First-principles data

With r²SCAN, we obtain for a silicon dangling bond back-bonded to three N atoms with an F atom added, near the interface of Si<sub>3</sub>N<sub>4</sub> on the polar faces of Al<sub>0.25</sub>Ga<sub>0.75</sub>N (a-Si<sub>3</sub>N<sub>4</sub>/Al<sub>0.25</sub>Ga<sub>0.75</sub>N(000-1) N-face, interface 2, 1.0 Å into the a-Si<sub>3</sub>N<sub>4</sub>) (remark: one site in one model; shallow levels aren't counted; a lower structure may be missing; the carrier is trapped on other atoms nearby) a q(E<sub>F</sub> = E<sub>VBM</sub>), Al<sub>0.25</sub>Ga<sub>0.75</sub>N of 1 e and an equilibrium charge state with E<sub>F</sub> at the conduction band edge of Al<sub>0.25</sub>Ga<sub>0.75</sub>N of 0.00 e.
Calculations on the N_O defect near the Al<sub>2</sub>O<sub>3</sub>-on-Al<sub>0.25</sub>Ga<sub>0.75</sub>N(0001) interface (a-Al<sub>2</sub>O<sub>3</sub>/Al<sub>0.25</sub>Ga<sub>0.75</sub>N(000-1) N-face, interface 2, 4.5 Å into the a-Al<sub>2</sub>O<sub>3</sub>, site bonded to 3 Al) with HISS (remark: one site in one model; shallow levels aren't counted) yield a q(E<sub>F</sub> = E<sub>VBM</sub>), Al<sub>0.25</sub>Ga<sub>0.75</sub>N of 1 e and an equilibrium charge state with E<sub>F</sub> at the conduction band edge of Al<sub>0.25</sub>Ga<sub>0.75</sub>N of -1 e.